DFT results

HSE06 run on cubic boron arsenide (F4̄3m), Sb replacing B, ground-state configuration in each charge state (remark: not checked against measurements) finished: isotropic elastic dipole in charge state +1 with the Fermi level at the VBM (positive for lattice expansion) = 22.8 eV
HSE06 run on zinc-blende cadmium telluride (F4̄3m), Bi replacing Cd, ground-state configuration in each charge state (remark: not checked against measurements) finished: isotropic elastic dipole in charge state +1 with the Fermi level at the VBM (positive for lattice expansion) = 5.8 eV
r²SCAN run on zinc-blende AlAs (F-43m), Sc on Al's site, in its lowest form at each charge (remark: not checked against measurements) finished: one third of the trace of the isotropic elastic dipole tensor, Tr(P)/3, in the 0 charge state (positive if the defect expands the lattice) = 5.1 eV
DD-r²SCAN run on gallium antimonide-I, antisite Sb on the Ga sublattice, ground-state configuration in each charge state (remark: not checked against measurements) finished: isotropic elastic dipole in charge state +1 with the Fermi level at the VBM (positive for lattice expansion) = 7.6 eV
GGA-PBEsol run on rock-salt TiC (Fm-3m), Nb on Ti's site (remark: not checked against measurements) finished: triply degenerate eigenvalue of the elastic dipole tensor (> 0 for dilatation of the crystal) = 4.1 eV
HSE06 run on 3C-gallium phosphide, Mo replacing Ga, ground-state configuration in each charge state (remark: not checked against measurements) finished: isotropic elastic dipole in charge state +1 with the Fermi level at the VBM (positive for lattice expansion) = 2.3 eV
GGA-PBEsol run on Ni (Fm-3m), interstitial He, in the lowest form on its migration path (remark: the same calculation in RPBE missed its lab check) finished: triply degenerate eigenvalue of the elastic dipole tensor (> 0 for dilatation of the crystal) = 10.3 eV
HSE06 run on ZnTe (F-43m), Cu on Zn's site, in its lowest form at each charge (remark: not checked against measurements) finished: isotropic elastic dipole in charge state -1 with the Fermi level at the VBM (positive for lattice expansion) = -2.4 eV
HSE06 run on diamond-cubic germanium, As on a lattice site neighboring As on a lattice site, ground-state configuration in each charge state (remark: the pair may not be bound) finished: isotropic elastic dipole in charge state +2 with the Fermi level at the VBM (positive for lattice expansion) = 2.8 eV